DFT results

(110)-oriented monoclinic Ti₂Ta₂Ga₅Sb₃ surface (P2, monoclinic) | r²SCAN+rVV10 | surface energy per unit area 1.4 J/m²
rhombohedral Au₃Si₄P₄H (R3m, rhombohedral) | DFT (r2SCAN) | K_0 66 GPa
Tl2Ba2Mg11Sb2F34 (P-1) | DD-r²SCANH with spin-orbit coupling | calculated band gap 8.0 eV
trigonal MoTc₂ (P3̄m1, trigonal) | r²SCAN+rVV10 | magnetic moment 0.0 μB/atom
orthorhombic BaBe₂Si₂O₇ (Pmn2₁, orthorhombic) | DFT (r2SCAN) | modulus of elasticity in shear 70 GPa | modulus of elasticity 168 GPa
rhombohedral Al₃B (R3̄m, rhombohedral) | DFT (r2SCAN) | K_0 112 GPa
rhombohedral Mg₁₃Se₇S₆ (R3̄, rhombohedral) | DFT (PBEsol) | modulus of elasticity in shear 48 GPa | modulus of elasticity 118 GPa
tetragonal LiPa₂Os₄Sn (P4/mmm, tetragonal) | HSE06, intrinsic part, bands filled at 300 K | spin Hall conductivity (HSE06) 249 ħ/e S/cm | SHC for spin along the spin-current direction (HSE06) 30 ħ/e S/cm
monoclinic BiSbTe₄ (Cm, monoclinic) | hybrid DFT (HSE06) | calculated band gap 0.6 eV
monoclinic SrSnIr₂O₆ (C2/m, monoclinic) | hybrid DFT (HSE06) | cell volume per atom 15 Å³/atom
NiS2O6F2 (P-3) | r²SCAN+U+rVV10 (remark: the magnetic order is undecided) | maximum on-site magnetic moment 1.75 Bohr magnetons | saturation magnetization 0.17 T | energy advantage of parallel spin alignment over the best alternative arrangement 0.0 meV per magnetic atom
tetragonal B₅CN₄ (I4̄, tetragonal) | DFT (PBEsol) | formation energy -0.9 eV/atom
hexagonal InGaO3 (P63/mmc), temperature: 300 | DFT (r2SCAN) | largest principal value of the r2SCAN BTE lattice thermal conductivity tensor at room temperature 24.59 W/(m K) | κ_L (avg., isotopically pure, 300 K, r2SCAN-BTE) 23.85 W/(m K) | four-phonon scattering rate of heat-carrying phonons normalized to their total rate at room temperature (Boltzmann equation, r2SCAN functional) 3.8 % | phonon mean free path at 50% cumulative lattice thermal conductivity at room temperature (BTE, r2SCAN) 114.7 nm | κ_ph,a (300 K, r2SCAN BTE) 24.59 W/(m K) | r2SCAN lattice thermal conductivity κ_L in the b direction at room temperature from the phonon Boltzmann equation 24.59 W/(m K)
Sb2Se3 (Pnma) | DFT (r2SCAN) (remark: the doped crystal may be unstable) | electron-phonon coupling strength calculated with r2SCAN at a hole concentration of 0.1 per atom 1.02 | ω_log (r2SCAN, 0.1 holes/atom) 6.7 meV | superconducting T_c from an anisotropic r2SCAN calculation at a hole concentration of 0.1 per atom 6.3 K | superconducting critical temperature T_c at a hole concentration of 0.1 per atom in r2SCAN 5.8 K
Cu3Ga2RhO6 (P63/mcm) | r²SCAN+U | cell volume per atom 11 Å³/atom
Cu11CoIn4S16 (P-4m2) | r²SCAN+rVV10 | modulus of elasticity in shear 23 GPa | modulus of elasticity 63 GPa